Simulation summary

compound & case & method & remark & result \\
\hline
clean TiN(100) surface & reaction [C2H6N]* + RuCpEt(CO)2 → [C2H6N]Ru(C5H5)Et(CO)* + CO (RuCpEt(CO)2 = dicarbonyl(cyclopentadienyl)(ethyl)ruthenium) at a full inhibitor layer of bis(dimethylamino)dimethylsilane (bound by SiMe2(NMe2)2 → SiC4H12N* + C2H6N*; 1.1 per nm²), 1.78 nm² supercell & rev-vdW-DF2//r²SCAN+rVV10 & not checked against measurements; an unconfirmed saddle; its electronic state is in doubt & transition-state energy (relative to the separated reactants) 1.87 eV; activation barrier (from the adsorbed state) 2.53 eV \\
amorphous HfO$_{2}$ surface with an OH density of 6.7 nm⁻² & reaction [C4H10O3Si]H* + Hf(NMe2)4 → [C4H10O3Si]Hf(NMe2)3* + HNMe2 (Hf(NMe2)4 = tetrakis(dimethylamido)hafnium) at a full inhibitor layer of butyltrihydroxysilane (bound by Si(nBu)(OH)3 + OH* → SiC4H11O3* + H2O; 4.2 per nm²), 10 Pa gas pressure, 1.19 nm² cell & transition-state theory on r²SCAN+rVV10 & not checked against measurements; one patch of a glass that a learned potential made; the reference layer relaxed to a lower form; with estimated vibrations & Arrhenius activation energy of the reaction from the adsorbed state (250 °C) 0.29 eV; log10 of the prefactor of the reaction from the adsorbed state in s⁻¹ (250 °C) 9.4; log10 of the rate constant of the reaction from the adsorbed state in s⁻¹ (250 °C) 6.5; log10 of the reverse rate constant in s⁻¹ (250 °C) 5.0; log10 of the reaction probability per collision (250 °C) -6.4 \\
bare (110) face of tungsten & reaction [C4H9S]* + HfCpCl3 → Cl* + [C4H9S]Hf(C5H5)Cl2 (HfCpCl3 = trichloro(cyclopentadienyl)hafnium) at a full inhibitor layer of butanethiol (bound by BuSH → C4H9S* + ½ H2; 6.1 per nm²), 1.48 nm² supercell & rev-vdW-DF2//r²SCAN+rVV10 & not checked against measurements; an inhibitor lifts off the surface, over an unknown barrier; includes a rearrangement of the surface; the top may be a constrained point on the way into the layer & transition-state energy (relative to the separated reactants) 2.47 eV \\